Simulation summary

| crystal | space group | case | functional | remark | theoretical band-gap energy [eV] | experiment |
|---|---|---|---|---|---|---|
| Ga2Ba3O6 | No. 139 | - | evGW@r2SCAN | - | 2.54 | - |
| ZrTiPt2Cu2In2 | P-4m2 | - | DFT-HSE06 | - | 0.00 | - |
| Ni4PdCo | No. 10 | - | DFT-HSE06 | doubtful: it relaxed to a cell whose proportions differ from the given one's by over 8% | 0.00 | - |
| AgLaBaS3 | No. 63 | - | PBE0 | - | 3.40 | - |
| GaAl4As2N3 | C2 | - | mTASK | - | 1.93 | - |
| zinc-blende beryllium monosulfide | No. 216 | -1.5% equibiaxial strain in (110) | DFT-r2SCAN | - | 3.41 | unstrained BeS (F-43m): band gap = 5.5 eV |
| NiZnP | No. 139 | using the MgNiP cell parameters | DFT-HSE06 | - | 0.00 | - |
| Hf2BiNaO6 | No. 44 | uniaxial ε_[001] = +2%, ε⊥ = 0 | evGW0@PBEsol | - | 4.47 | - |